Calculated properties

Task: estimate the r²SCAN result for tetragonal BaZnIn3 (I4mm).
Answer: clean-limit coherence length (r2SCAN) 2882 nm, λL (clean limit, r2SCAN) 48 nm, product λ⟨ω²⟩ of EPC constant and mean square phonon frequency 55.6 meV² and α²F-weighted log-average phonon energy from r2SCAN 9.5 meV